Within ωB97X-D3(BJ), the gas-phase reaction HCl + Si(CH3)(OSiH3)3 → CH4 + SiCl(OSiH3)3 (second reactant: a molecular model of a methyl; surface modeled: a low-k organosilicate) is found to have an activation entropy at 298 K and 1 bar relative to the separated reactants on the singlet surface of -160.1 J/(mol K) and a zero-point energy of the singlet transition state relative to the separated reactants of 10.8 kJ mol⁻¹.
Within ωB97X-D3(BJ), the gas-phase reaction HCl + SiH3OSiOSiH3 → SiHCl(OSiH3)2 (second reactant: a molecular model of a twofold Si, which is a silylene; surface modeled: silica) is found to have an activation entropy at 298 K and 1 bar relative to the separated reactants on the singlet surface of -133.4 J/(mol K) and a zero-point energy of the singlet transition state relative to the separated reactants of -0.1 kJ mol⁻¹.
the gas-phase reaction Si(OCH3)3(CH2CH2CH3) + SiH3NHSiH3 → Si(OCH3)2(N(SiH3)2)(CH2CH2CH3) + CH3OH (second reactant: a molecular model of an imide bridge; surface modeled: silicon nitride) was studied in ωB97X-D3(BJ), where its activation entropy at 298 K and 1 bar relative to the separated reactants on the singlet surface equals -230.2 J/(mol K) and its zero-point energy of the singlet transition state relative to the separated reactants equals 1.9 kJ mol⁻¹.
the gas-phase reaction Al(CH3CH(CH3)O)(CH3)2 + SiH(OSiH3)3 → AlH(CH3CH(CH3)O)(CH3) + Si(CH3)(OSiH3)3 (second reactant: a molecular model of a hydride; surface modeled: silica) was studied in ωB97X-D3(BJ), where its activation entropy at 298 K and 1 bar relative to the separated reactants on the singlet surface equals -241.7 J/(mol K) and its zero-point energy of the singlet transition state relative to the separated reactants equals 10.3 kJ mol⁻¹.
Within ωB97X-D3(BJ), the gas-phase protolysis NbF5 + HI → NbF4I + HF is found to have an activation entropy at 298 K and 1 bar relative to the separated reactants on the singlet surface of -138.2 J/(mol K) and a zero-point energy of the singlet transition state relative to the separated reactants of -0.4 kJ mol⁻¹.
Within ωB97X-D3(BJ), the gas-phase reaction SiCl(CH3)3 + HOSiH2OSiH2OH → Si(CH3)3(OSiH2OSiH2OH) + HCl (second reactant: a molecular model of a pair of neighbouring silanols; surface modeled: silica) is found to have an activation entropy at 298 K and 1 bar relative to the separated reactants on the singlet surface of -201.9 J/(mol K) and a zero-point energy of the singlet transition state relative to the separated reactants of 8.0 kJ mol⁻¹.
Within ωB97X-D3(BJ), the gas-phase reaction between WO₂Cl₂ and SiH₄ yielding the addition product WH(O)(SiH₃O)Cl₂ is found to have an activation entropy at 298 K and 1 bar relative to the separated reactants on the singlet surface of -143.5 J/(mol K) and a zero-point energy of the singlet transition state relative to the separated reactants of 7.9 kJ mol⁻¹.
Within ωB97X-D3(BJ), the oxidative addition IrCl(CO)₃(g) + NH₃(g) → IrH(NH₂)Cl(CO)₃(g) is found to have an activation entropy at 298 K and 1 bar relative to the separated reactants on the singlet surface of -144.9 J/(mol K) and a zero-point energy of the singlet transition state relative to the separated reactants of -3.9 kJ mol⁻¹.
the gas-phase reaction HfCp2Cl2 + SiH(OSiH3)3 → Hf(Si(OSiH3)3)Cp2Cl + HCl (second reactant: a molecular model of a hydride; surface modeled: silica) was studied in ωB97X-D3(BJ), where its activation entropy at 298 K and 1 bar relative to the separated reactants on the singlet surface equals -209.2 J/(mol K) and its zero-point energy of the singlet transition state relative to the separated reactants equals -5.1 kJ mol⁻¹.
Within ωB97X-D3(BJ), the homogeneous gas reaction SiH₂Cl₂ + SiH₃ → SiH₂Cl + SiH₃Cl (abstraction route) is found to have an entropy of activation at 298 K with respect to the free reactants (doublet channel, 1 bar standard state) of -140.0 J/(mol K) and a zero-point energy correction to the activation enthalpy from separated reactants (doublet pathway) of 8.2 kJ mol⁻¹.
the gas-phase oxidative addition RhCp + CH3CH2I → Rh(C2H5)CpI was studied in ωB97X-D3(BJ), where its ΔS‡ for the triplet channel referenced to the isolated reactants (T = 298 K, p = 1 bar) equals -152.6 J/(mol K) and its zero-point component of ΔH‡ for the S = 1 pathway vs. separated reactants equals -1.7 kJ mol⁻¹.
the gas-phase reaction Hf(CH3O)3Cp + Si(OH)2(OSiH3)2 → Hf(OSi(OH)(OSiH3)2)(CH3O)3 + CpH (second reactant: a molecular model of a geminal silanol; surface modeled: silica) was studied in ωB97X-D3(BJ), where its activation entropy at 298 K and 1 bar relative to the separated reactants on the singlet surface equals -242.4 J/(mol K) and its zero-point energy of the singlet transition state relative to the separated reactants equals -5.8 kJ mol⁻¹.